Calculated properties

hexagonal Mn3Nb2Si(10-11) surface (P63/mmc) by r2SCAN meta-GGA -> surface formation energy 2.5 J m⁻²
rhombohedral Co3Hf(11-23) surface (R-3m) by r2SCAN meta-GGA -> surface formation energy 2.5 J m⁻²
rhombohedral TaAg4Sb3O12(10-17) surface (R3m) by r2SCAN meta-GGA (remark: may be polar) -> surface formation energy 1.2 J m⁻²
orthorhombic Co2Ni2LaCa3N4(101) surface (Cmm2) by r2SCAN meta-GGA -> surface formation energy 1.4 J m⁻²
orthorhombic NiBa2As2(110) surface (Cmcm), spin-restricted by r2SCAN meta-GGA -> surface formation energy 0.5 J m⁻²
orthorhombic TcLaO2N(010) surface (Pnma) by r2SCAN meta-GGA -> surface formation energy 1.3 J m⁻²
rhombohedral Os2MgO6(01-15) surface (R3) by r2SCAN meta-GGA -> surface formation energy 1.3 J m⁻²
triclinic Cr4FeLiS8(100) surface (P-1) by r2SCAN meta-GGA -> surface formation energy 0.5 J m⁻²
tetragonal Re2IrRhCu2S8(100) surface (I-42m) by r2SCAN meta-GGA -> surface formation energy 0.9 J m⁻²
rhombohedral cobalt oxyhydroxide(01-18) surface (R3m), spin-restricted by r2SCAN+rVV10 (remark: may be polar) -> surface formation energy 1.5 J m⁻²
hexagonal Bi2ZrY2Se(11-21) surface (P63/mmc) by r2SCAN meta-GGA -> surface formation energy 0.9 J m⁻²
BaHfSe3 (Pnma), (102) surface by r2SCAN+rVV10 -> surface formation energy 0.6 J m⁻²
trigonal AlGaZnAs2S(11-22) surface (P3m1) by r2SCAN meta-GGA -> surface formation energy 0.9 J m⁻²
BaIn2Pb2Sb2 (R-3m), (01-12) surface by r2SCAN meta-GGA -> surface formation energy 0.3 J m⁻²
orthorhombic FeVP(210) surface (Pnma) by r2SCAN meta-GGA -> surface formation energy 2.1 J m⁻²
hexagonal MnY6Te2(21-30) surface (P-62m) by r2SCAN meta-GGA -> surface formation energy 0.8 J m⁻²